Simulation summary

| Crystal | Space group | Case | Method | Remark | Surface energy [J/m²] |
|---|---|---|---|---|---|
| C3Hf2Nb(10-10) | P-3m1, trigonal | 8.4 Å film | r2SCAN meta-GGA | - | 3.69 |
| TiW3(0001) | R-3m, rhombohedral | 5.5 Å film | WC | doubtful: it includes the strain energy of another functional's geometry | 3.72 |
| Al2MoO6 | P42/mnm | (001) surface, 12.9 Å film | r²SCAN-L | doubtful: it includes the strain energy of another functional's geometry | 1.50 |
| AgC2Na(110) | P4/mmm, tetragonal | 7.9 Å film | PET-OMAD-S (machine-learned potential) | - | 0.16 |